BEEF-vdW gives monoclinic Al5P2As2Sb [Cm, no. 8] (remark: doubtful: it includes the strain energy of another functional's geometry) an enthalpy of formation of -0.45 eV per atom. SCAN gives orthorhombic Na3BaCa2Sb2Bi [Amm2, no. 38] a calculated energy band gap of 1.06 eV. DFT-HSE06 gives the (100) face of tetragonal Cd5OS4 [I-4m2, no. 119] (film thickness 8.1 Å) a mean NN distance of 2.389 Å and a separation of the closest pair of atoms of 2.140 Å. PET-OMat-S (machine-learned potential) gives LaNiAu2 [Cmcm] an enthalpy of formation of -0.62 eV per atom. r2SCAN+SOC gives orthorhombic Mg2Cd3S3Se2 [Imm2, no. 44] (remark: doubtful: it includes the strain energy of another functional's geometry) an enthalpy of formation of -1.11 eV per atom. HSE12 gives a (110) film of Cs2In2As2S (approximately 12 Å thick, indexed in the ordered unit cell, with Rb on the outermost Cs sites) a calculated smallest valence-to-conduction band gap at the same k-point of 2.049 eV. DFT-PBEsol predicts that tetragonal CuAl2Ru2 [P4/m, no. 83] has an atomic volume of 13.1 A^3/atom. AM05 predicts that monoclinic YTlP2Se6 [P21, no. 4] has a calculated maximum bandgap in the neighbourhood of the Fermi energy of 1.547 eV and a calculated energy separation between the highest filled and lowest empty states of 1.547 eV. OFR2 predicts that the (110) face of tetragonal Ir2InGa [P4/mmm, no. 123] (film thickness 12.6 Å) has a calculated energy band gap of 0.00 eV. DFT-PBEsol predicts that the neutral point defect V_P (site 2 of 2) in monoclinic Sc8P3S4 [C2/m, no. 12] (30-atom host supercell) has a D(E) averaged from about 0.4 eV below to about 0.4 eV above E_F of 0.451 states/eV per atom. DFT (LDA) gives the (010) face of orthorhombic Ti5NbIr6 [Immm, no. 71] (film thickness 10.5 Å) an electron work function of 4.06 eV. RS-DDH gives tetragonal Sr4LiAg3Te4F4 [I-42m, no. 121] a calculated energy band gap of 2.73 eV. mBEEF predicts that the (100) surface of Pt4CuGa [C2/m] (11.0 Å film) (remark: doubtful: it includes the strain energy of another functional's geometry) has a surface energy of 1.70 J/m². DFT-PBEsol gives the (11-20) face of trigonal Hf2NiCu3Ga2 [P3m1, no. 156] (film thickness 6.2 Å) a surface energy of 2.00 J/m². DFT-r2SCAN predicts that the neutral point defect V_Zn (site 4 of 4) in orthorhombic CdZn7O8 [Pmm2, no. 25] (32-atom host supercell) has a mean radial displacement of the defect's first coordination shell (positive outward) of 0.216 Å and a displacement d_max of the most displaced host atom of 0.305 Å. r2SCAN+rVV10 predicts that the point defect Cu_Rh (next to 7 Mg, 6 Rh and 1 V) in rhombohedral Mg3VRh4 [R-3m, no. 166] (1 out of 16) has a D(E) averaged from about 0.4 eV below to about 0.4 eV above E_F of 0.420 states/eV per atom.